DFT results

We ran DFT-PBE on HfTa3N6 [C2/m] and found that its volume is 12.6 Å³ per atom.
We ran DFT (r2SCAN) on SrBPO5 [P3121] and found that its optical dielectric constant is 2.73.
We ran r2SCAN+rVV10 on the cesium mercury sulfide Cs$_{2}$HgS$_{2}$ [Ibam, orthorhombic] and found that its formation enthalpy is -1.01 eV/atom.
We ran r2SCAN+rVV10 on the thallium cadmium tin telluride Tl$_{2}$CdSnTe$_{4}$ [I-42m, tetragonal] and found that its net spin moment is 0.00 Bohr magnetons per atom.
When the lithium indium molybdenum oxide Li$_{3}$In$_{3}$Mo$_{2}$O$_{12}$ [R3, rhombohedral] is calculated with DFT (r2SCAN), the volume is 11.1 Å³ per atom.
We ran DFT (r2SCAN) on PdAu$_{2}$Hg intermetallic [P4/mmm, tetragonal] and found that its phonon-limited resistivity along the most conductive direction at 300 K is 4.78 uOhm cm, its electrical resistivity anisotropy ratio (max/min) is 2.59, its Ziman resistivity ρ$_{e}$-ph at T = 77 K (r²SCAN) is 1.29 uOhm cm, its phonon-limited temperature coefficient of resistivity α (r2SCAN, 300 K) is 0.342 % per K, its Drude momentum relaxation time at T = 300 K calculated with r²SCAN is 24.4 fs and its ħω_p (r²SCAN) is 5.77 eV.
When the rubidium tin fluoride RbSn$_{2}$F$_{5}$ [Imm2, orthorhombic] is calculated with r2SCAN+rVV10, the E$_{hull}$ (compound itself excluded from the hull) is 6 meV atom⁻¹.
When Cs2CdSnF6 [Fm-3m] is calculated with r2SCAN+rVV10, the ρ is 5.29 g/cm3, the E$_{hull}$ (compound itself excluded from the hull) is 68 meV atom⁻¹ and the cohesive energy is 3.87 eV/atom.
When Ca$_{8}$Si$_{19}$O$_{40}$F$_{12}$ [P1, triclinic] is calculated with DFT (r2SCAN), the optical dielectric constant is 2.30, the min. optical phonon freq. (Γ point) is 28 cm-1 and the maximum zone-center phonon frequency with LO-TO splitting is 1239 cm-1.
We ran r2SCAN+rVV10 on Rb2Cu2TiSe4 [C222] and found that its formation enthalpy is -1.12 eV/atom.
We ran r2SCAN with independent particles and G0W0's gap, at long wavelengths on ordered ZrSe$_{1.5}$S$_{0.5}$ [R-3m, rhombohedral] (gap: G0W0, wavelength: 1550, thickness: 500) and found that its static refractive index in the independent-particle approximation is 3.05 and its zero-frequency birefringence at the independent-particle level is 0.093.
When ordered Na$_{0.5}$Li$_{2.5}$Sb [R3m, rhombohedral] is calculated with r2SCAN, of the electrons alone, at long wavelengths, the index of refraction (n) is 2.944 and the double refraction is 0.014.
When DyPdGa2 [Cmcm] is calculated with DFT (r2SCAN), the volume is 18.2 Å³ per atom.
When BaUO2F4 [P-1] is calculated with DFT (r2SCAN), the net spin moment is 0.00 Bohr magnetons per atom.
When Cu2AgAu7AlO2 [P3m1] is calculated with r2SCAN+rVV10, the net spin moment is 0.00 Bohr magnetons per atom.
We ran HSE06+D3 on HgI$_{2}$ (mercuric iodide) [I-42d, tetragonal] and found that its net spin moment is 0.00 Bohr magnetons per atom.